Computed values

Formula & Symmetry & Case & Theory & Remark & Energy of the lowest plasmon for the best-conducting or the mean polarisation [eV] \\
\hline
BaRh2P2 & I4/mmm, tetragonal & - & r²SCAN, for the best-conducting or the mean polarisation & - & 11.36 \\
Zn2F5 & Immm, orthorhombic & - & r²SCAN+rVV10, for the best-conducting or the mean polarisation & - & 2.32 \\
Y2RuIn & P4/mmm, tetragonal & - & r²SCAN, for the best-conducting or the mean polarisation & above a zero of ε1 at 1.06 eV that is too damped to count & 12.26 \\
MgIrSn & F-43m, cubic & wavelength: 633, thickness: 10 & PBEsol, for the best-conducting or the mean polarisation & above a zero of ε1 at 4.00 eV that is too damped to count & 14.39 \\
CaBeGe & P4/nmm, tetragonal & - & r²SCAN+rVV10, for the best-conducting or the mean polarisation & - & 14.63 \\
SrPd3Ga2 & P6/mmm, hexagonal & - & r²SCAN, for the best-conducting or the mean polarisation & above a zero of ε1 at 4.64 eV that is too damped to count & 12.55 \\
CaInAl & Pnma, orthorhombic & - & r²SCAN, for the best-conducting or the mean polarisation & - & 12.11 \\
LiMgGa & P-62m, hexagonal & wavelength: 350, thickness: 10 & PBEsol, for the best-conducting or the mean polarisation & - & 12.15 \\
Zr3Si2 & P4/mbm, tetragonal & - & r²SCAN, for the best-conducting or the mean polarisation & above a zero of ε1 at 1.17 eV that is too damped to count & 17.83 \\
MgAuIn & P42/mmc & - & r²SCAN, for the best-conducting or the mean polarisation & - & 8.48 \\
YPd2Si2 & I4/mmm, tetragonal & wavelength: 800, thickness: 10 & PBEsol, for the best-conducting or the mean polarisation & above a zero of ε1 at 2.79 eV that is too damped to count & 15.65 \\
Mg3Ag2Sn3 & Imm2, orthorhombic & - & r²SCAN, for the best-conducting or the mean polarisation & - & 11.95 \\